## orthorhombic TiSi [Pnma]
RPBE + defect scattering theory results
remark: not checked against measurements; this defect holds the excess only above a site fraction of about 2e-07 at 400 °C; only the initial slope, as a whole at.% may add far less
off-stoichiometry residual resistivity coefficient per at.% Si excess, for Si atoms occupying Ti sites at low defect concentration: 79.8 μΩ·cm

## NiSi [Pnma]
RPBE + defect scattering theory results
remark: not checked against measurements; this defect holds the excess only above a site fraction of about 5e-03 at 400 °C
off-stoichiometry residual resistivity coefficient per at.% Si excess, for Si atoms occupying Ni sites at low defect concentration: 21.8 μΩ·cm

## orthorhombic Rh₂Si [Pnma]
r2SCAN + defect scattering theory results
remark: not checked against measurements; this defect holds the excess only above a site fraction of about 3e-06 at 400 °C
off-stoichiometry residual resistivity coefficient per at.% Si excess at low defect concentration, for Si atoms occupying the 4c Rh site with shortest bond to Si (2.39 Å): 63.0 μΩ·cm

## orthorhombic LuSi [Cmcm]
PBEsol + defect scattering theory results
remark: not checked against measurements; this defect holds the excess only above a site fraction of about 2e-15 at 400 °C
dilute-limit defect resistivity per 1 at.% Si excess, compensated by off-center Si substituting for Lu: 42.8 μΩ·cm